First-principles data

| compound | case | functional | remark | result |
|---|---|---|---|---|
| underdense amorphous InGaZnO4 of density 5.24 g/cm³ | O atom (bonded to 3 In and 1 Zn; 4.00 Å from the defect) at interstitial H (charge -1; as a hydroxyl; nearest metals In at 2.6 Å, In at 2.6 Å, Ga at 2.7 Å, Ga at 2.8 Å and In at 2.8 Å) | LAK on r²SCAN geometries | such values missed their lab check; a learned potential made the glass; metals trap two of the electrons, and in HSE06 such forms are almost never as stable as charge +1 | oxygen-17 quadrupolar coupling C_Q -2.38 MHz |
| a-InGaZnO (In:Ga:Zn = 5:1:6) | O atom (bonded to 1 In and 3 Zn at 1.92 to 2.18 Å), defect-free, melt-quenched sample 2 | r²SCAN with semicore states | such values missed their lab check; a learned potential made the glass | oxygen-17 quadrupolar coupling C_Q -2.27 MHz |
| a-InGaZnO (In:Ga:Zn = 2:1:3) | O atom (neighbours Zn at 1.85 Å (which has 3 O), Zn at 1.99 Å (4 O), In at 2.25 Å (6 O); 3.67 Å from the defect) at interstitial H (charge -1; as H on metal; nearest metals In at 1.8 Å, In at 2.5 Å, In at 2.9 Å, In at 3.2 Å and Zn at 3.3 Å) | LAK on r²SCAN geometries | such values missed their lab check; a learned potential made the glass; usually not the lowest form at this charge | oxygen-17 quadrupolar coupling C_Q 5.12 MHz; EFG asymmetry parameter η 0.29 |
| amorphous In-Ga-Zn oxide (In:Ga:Zn = 1:3:6) | O atom (bonded to 2 Ga and 1 Zn; 3.44 Å from the defect) at an O vacancy holding one H (charge -1; as H on metal; the missing O was bonded to 1 In and 2 Zn; nearest metals Zn at 1.8 Å, In at 2.1 Å, Zn at 2.8 Å, Zn at 2.8 Å and Zn at 3.0 Å) | LAK on r²SCAN geometries | such values missed their lab check; a learned potential made the glass; it may ionize in a larger cell; metals trap two of the electrons, and in HSE06 such forms are almost never as stable as charge +1 | oxygen-17 quadrupolar coupling C_Q 4.71 MHz |
| a-InGaZnO (In:Ga:Zn = 1:1:2) | O atom (bonded to 1 Ga and 2 Zn; 3.68 Å from the defect) at an O vacancy holding one H (charge -1; as H on metal; the missing O was bonded to 2 Ga and 1 Zn; nearest metals In at 1.8 Å, Zn at 2.1 Å, Ga at 2.7 Å, In at 3.0 Å and Ga at 3.1 Å) | HSE06 on r²SCAN geometries | such values missed their lab check; a learned potential made the glass; it may ionize in a larger cell; metals trap two of the electrons, and in HSE06 such forms are almost never as stable as charge +1 | oxygen-17 quadrupolar coupling C_Q 6.12 MHz |
| a-InGaZnO (In:Ga:Zn = 2:1:1) | O atom (of a hydroxyl; neighbours In at 2.24 Å (which has 6 O), In at 2.39 Å (5 O), In at 2.44 Å (6 O); H at 0.993 Å; 0.99 Å from the defect) at interstitial H (charge -1; as a hydroxyl; nearest metals In at 2.5 Å, In at 2.7 Å, Zn at 2.8 Å, Zn at 2.8 Å and In at 2.9 Å) | DFT (r2SCAN) | such values missed their lab check; a learned potential made the glass; the structure isn't a minimum in HSE06; metals trap two of the electrons, and in HSE06 such forms are almost never as stable as charge +1; includes a lasting rearrangement of the glass; the sign means little, as η is near 1 | oxygen-17 quadrupolar coupling C_Q -5.10 MHz; EFG asymmetry parameter η 0.95 |
| a-InGaZnO (In:Ga:Zn = 1:2:1) | O atom (bonded to 2 In, 1 Ga and 1 Zn; 2.74 Å from the defect) at an O vacancy holding two H (charge 0; as two H on metals; the missing O was bonded to 1 Ga and 3 Zn; nearest metals Zn at 1.7 Å, Zn at 1.9 Å, Zn at 1.9 Å, Ga at 2.4 Å and In at 3.5 Å) | HSE06 on r²SCAN geometries | such values missed their lab check; a learned potential made the glass; includes a lasting rearrangement of the glass | oxygen-17 quadrupolar coupling C_Q 1.53 MHz |
| amorphous In-Ga-Zn oxide (In:Ga:Zn = 1:3:2) | O atom (bonded to 2 Ga and 1 Zn at 1.83 to 1.94 Å), defect-free, quenched sample 1 | LAK on r²SCAN geometries | such values missed their lab check; a learned potential made the glass | oxygen-17 quadrupolar coupling C_Q 5.11 MHz |